DFT results

BH adsorbed on Mo(111), surface cell area 1.2 nm²
functional: optB88-vdW//rev-vdW-DF2
remark: at best metastable in rev-vdW-DF2; a forced packing, past saturation
average formation energy per adsorbed species at 23.3 per square nanometre, relative to BH3 and H2 in the gas phase: -1.21 eV

SiF adsorbed on Rh(111), surface cell area 1.01 nm²
functional: rev-vdW-DF2
remark: at best metastable in rev-vdW-DF2; lies above a mixture of thinner and denser layers in rev-vdW-DF2
mean formation energy per adsorbate at 13.9 per nm², referenced to HF(g), SiH4(g) and H2(g): -2.10 eV

Co(0001) with an adlayer of Al atoms, surface cell area 0.85 nm²
functional: optB88-vdW//rev-vdW-DF2
remark: not checked against measurements; lies above a mixture of thinner and denser layers in rev-vdW-DF2
mean formation energy per adsorbate at 4.7 per nm², against Al(s): -0.59 eV
mean formation energy per adsorbate at 7.1 per nm², against Al(s): -0.72 eV
mean formation energy per adsorbate at 16.5 per nm², against Al(s): -0.51 eV

NH2 adlayer on Si-terminated CoSi2(111), surface cell area 1.12 nm²
functional: optB88-vdW//rev-vdW-DF2
remark: not checked against measurements; the surface itself rearranges; may be far too high, as forms that rebuild the surface were set aside
average formation energy per adsorbed species at 17.0 per square nanometre, relative to NH3 and H2 in the gas phase: 0.02 eV

adlayer of EtCp on Si-terminated NiSi2(111), surface cell area 1.15 nm²
functional: RPBE//rev-vdW-DF2
remark: not checked against measurements
average formation energy per adsorbed species at 0.9 per square nanometre, relative to CH4 and H2 in the gas phase: 8.25 eV
average formation energy per adsorbed species at 1.7 per square nanometre, relative to CH4 and H2 in the gas phase: 8.39 eV
average formation energy per adsorbed species at 2.6 per square nanometre, relative to CH4 and H2 in the gas phase: 8.30 eV
average formation energy per adsorbed species at 3.5 per square nanometre, relative to CH4 and H2 in the gas phase: 8.56 eV
average formation energy per adsorbed species at 4.3 per square nanometre, relative to CH4 and H2 in the gas phase: 8.83 eV
average formation energy per adsorbed species at 5.2 per square nanometre, relative to CH4 and H2 in the gas phase: 9.46 eV

adlayer of Me-amd on Al-terminated θ-CuAl2(001), 1.46 nm² cell, Me-amd: N,N'-dimethylacetamidinate
functional: rev-vdW-DF2
remark: not checked against measurements; the surface itself rearranges
mean formation energy per adsorbate at 4.1 per nm², referenced to CH4(g), NH3(g) and H2(g): 3.19 eV

Cp/CoAl(110) (Al/Co-terminated), surface cell area 1.6 nm²
functional: rev-vdW-DF2
remark: not checked against measurements; a forced packing, past saturation
average formation energy per adsorbed species at 5.0 per square nanometre, relative to CH4 and H2 in the gas phase: 5.58 eV

an adlayer of CN on Sc/Si-terminated ScSi(010) (axes c < a < b), 1.16 nm² cell
functional: rev-vdW-DF2
remark: not checked against measurements
mean formation energy per adsorbate at 0.9 per nm², referenced to CH4(g), NH3(g) and H2(g): 1.22 eV
mean formation energy per adsorbate at 3.4 per nm², referenced to CH4(g), NH3(g) and H2(g): 1.30 eV
mean formation energy per adsorbate at 4.3 per nm², referenced to CH4(g), NH3(g) and H2(g): 1.42 eV
mean formation energy per adsorbate at 5.2 per nm², referenced to CH4(g), NH3(g) and H2(g): 1.55 eV
mean formation energy per adsorbate at 6.9 per nm², referenced to CH4(g), NH3(g) and H2(g): 1.88 eV